Simulation summary

KGeI₂Br [No. 123]; SevenNet-0 (machine-learned potential); formation enthalpy: -0.99 eV atom⁻¹
AlYSc₂O₆ [No. 187]; SCAN; formation enthalpy: -3.58 eV atom⁻¹
CdMg2O3 [P3m1]; DFT-PBEsol; formation enthalpy: -2.09 eV atom⁻¹
WTaO₄ [No. 65]; DFT-PBEsol; formation enthalpy: -2.29 eV atom⁻¹
HgZnS2 [P3m1]; PET-MAD-S 1.6 (machine-learned potential); formation enthalpy: -0.59 eV atom⁻¹
GeSSe [P3m1]; PBE+rVV10L (remark: doubtful: it includes the strain energy of another functional's geometry); formation enthalpy: -0.19 eV atom⁻¹
ordered CdS₀.₅Se₀.₅ [No. 156]; DFT-PBE; formation enthalpy: -0.64 eV atom⁻¹
CoFe₂Mn [No. 47]; DFT-PBE; formation enthalpy: 0.02 eV atom⁻¹